| formula | case | functional | remark | energy of the initial state with respect to the neutral dangling bond plus free H2O [eV] | transition-state energy relative to the isolated neutral dangling bond and gas-phase H2O [eV] | energy of the final state with respect to the neutral dangling bond plus free H2O [eV] |
|---|---|---|---|---|---|---|
| Ge dangling bond (O_3≡Ge•) near the nitrided GeO2/Ge(001) interface | 5.1 Å into the amorphous GeO2 from interface 1, total charge 0, reaction: Ge• + H2O → Ge-OH + H | r2SCAN meta-GGA | one path at one site in one model; the released atom ends up bonded, not free; not checked against measurements | -0.38 | 1.23 | -0.27 |